Calculated properties

Crystal	Space group	System	Functional	Result
tetragonal ZnBa2F6	I4/mmm	(116) surface, F termination above half a plane of F and Ba	r²SCAN	outer atoms move out from slab middle (F) -0.32 Å
V2Ru3Zn	P4/mmm	(101) surface, ending in VRu over RuZn	r²SCAN	outer atoms move out from slab middle (Ru) -0.21 Å; outer atoms move out from slab middle (V) -0.07 Å